First-principles data

Within DFT-r2SCAN, NaPdGe [P4/nmm] is found to have a magnetic moment per atom of 0.0 Bohr magnetons per atom.